Calculated properties

bare Si(100), with buckled dimers (p(2×2)), surface Si atom (bonded to 3 Si, and to N of the adsorbate; 0.2 Å below the adsorbate-free surface's top heavy atom) beside reacted SiH2(NEt2)2 (split into C4H12NSi (on Si) and C4H10N (on Si)), coverage 0.42 per nm² | r2SCAN ΔSCF on r2SCAN+rVV10 geometries (remark: its lab check passed, but had no case like this; other products may be lower) | Si 2p3/2 BE (vs. E_vac of the adsorbate-free surface, one-point calibration to experiment) 104.57 eV | Si 2p3/2 binding energy shift relative to the substrate peak 0.32 eV | Si 2p3/2 BE shift from the substrate line (initial-state part only) 0.10 eV | Si 2p3/2 final-state shift vs. the substrate line 0.22 eV